Calculated properties

Calculations on Li2AgI3 (P-3m1) with optB86b-vdW yield a heat of formation of -0.9 eV atom⁻¹. Calculations on CeHf2O6 (P42/mnm) with PBE yield a heat of formation of -3.4 eV atom⁻¹. Calculations on CoF3 (C2/m) with r2SCAN+U yield a heat of formation of -2.1 eV atom⁻¹. In the lab, CoF3 (R-3c) shows a formation enthalpy of -187 kcal/mol, or -2.03 eV/atom (single crystal, 298 K). With r2SCAN+rVV10, we obtain for KBi2O3I (R3m) a heat of formation of -1.3 eV atom⁻¹.